According to PET-MAD-S 1.6 (machine-learned potential), NaBrF (I4/mmm, No. 139) has a volume of 19.3 Å³/atom.